First-principles data

When the fourth transition state in the aqueous cleavage of the Ge-N bond of GeF3-NHGe(OH)3 (a cluster model of the oxidised surface of a nitride of Ge) by H3PO4 (3 further explicit waters, etchant at 1 mol/L, associative path; at this point: H transfer) is calculated with ωB97M-V/SMD//B3LYP-D4, the Ge(central)–N(leaving) Wiberg index is 0.47, the IAO atomic charge at the Ge centre is 1.81 e and the IAO atomic charge on the departing N atom is -0.88 e.